Calculated properties

titanium monosilicide (space group Pnma), C bound to the Ti vacancy, C adjacent to 2 Si and 3 Ti, including the cost of creating the vacancy, CH<sub>4</sub> as C source with H<sub>2</sub> as by-product, elemental reservoir for the removed Ti
functional: r²SCAN
remark: not checked against measurements
solution energy (without zero-point energy): 5.92 eV
solution energy (with zero-point energy): 5.36 eV

amorphous Al2O3 with 7.2 OH per nm², BCl3 adsorbed, 1.11 nm² cell
functional: transition-state theory on ωB97M-V//r2SCAN+rVV10
remark: not checked against measurements; includes a surface proton's move; one patch of a glass that a learned potential made; the slab has a lower form
Arrhenius activation energy of molecular desorption (250 °C): 1.83 eV
log10 of the rate constant of molecular desorption in s⁻¹ (150 °C): -4.6
log10 of the rate constant of molecular desorption in s⁻¹ (250 °C): -0.4
log10 of the rate constant of molecular desorption in s⁻¹ (350 °C): 2.4
log10 of the rate constant of molecular desorption in s⁻¹ (450 °C): 4.4

a-InGaZnO (In:Ga:Zn = 4:1:1), O atom (neighbours In at 2.12 Å (which has 5 O), In at 2.13 Å (5 O), In at 2.23 Å (6 O), In at 2.62 Å (6 O); 3.22 Å from the defect) at an O vacancy (charge +1; the missing O was bonded to 4 In; nearest metals In at 2.2 Å, In at 2.2 Å, In at 2.3 Å, In at 2.7 Å and In at 3.8 Å)
functional: HSE06 on r2SCAN geometries
remark: not checked against measurements; a learned potential made the glass; it may ionize in a larger cell; this form is never the stable one in HSE06
isotropic ¹⁷O hyperfine coupling: -53.7 MHz
principal ¹⁷O hyperfine value (smallest in size): -47.0 MHz
principal ¹⁷O hyperfine value (middle in size): -47.0 MHz
principal ¹⁷O hyperfine value (largest in size): -67.0 MHz

gaseous FeCp(CO)⁺, quintet, cation of: carbonyl(cyclopentadienyl)iron
functional: PBE0-D3(BJ)//ωB97X-D3(BJ)
remark: a ground state's spin is unsure
electronic energy of the triplet relative to the quintet: 0.27 eV

clean Ru(0001), HCOOH adsorbed, 1.01 nm² supercell, gas pressure 10 Pa
functional: transition-state theory on rev-vdW-DF2//r2SCAN+rVV10
remark: this method missed its lab check on desorption
log10 of the equilibrium fractional coverage by the intact molecule, ignoring reactions (250 °C): -4.8

tetragonal lead titanium oxide, Cr interstitial
functional: r²SCAN
distance from the Cr atom to its nearest neighbour, O (charge +5): 1.81 Å
distance from the Cr atom to its nearest neighbour, O (charge +4): 1.87 Å
distance from the Cr atom to its nearest neighbour, O (charge +3): 1.90 Å
distance from the Cr atom to its nearest neighbour, O (charge +2): 1.93 Å

HfZrO4 (space group P-1), Mg on Hf's site, an ordered alloy, in the growth that favours it most, with chemical potentials relative to the elements of -4.85 eV for Mg and -9.21 eV for Hf
functional: r2SCAN with HSE06 band edges + a polaron self-interaction correction
remark: not checked against measurements
formation energy with Fermi level at valence band top (charge -1): 4.46 eV

the aqueous cleavage of the Si-Si bond of Si(BH3⁻)(SiH3)(OH)-SiH3 (a cluster model of silicon with boron) by HF2⁻, 3 further explicit waters, etchant at 1 mol/L, direct path with no adduct
functional: r2SCAN-D4/SMD//B3LYP-D4
remark: this method missed its lab check; continuum solvation is poor at so high a charge
Gibbs energy barrier at 25 °C (largest rise from the reactants or any minimum reached first): 88.4 kJ/mol
log10 of the Eyring rate per bond in s⁻¹ (25 °C, 1 mol/L of etchant): -2.7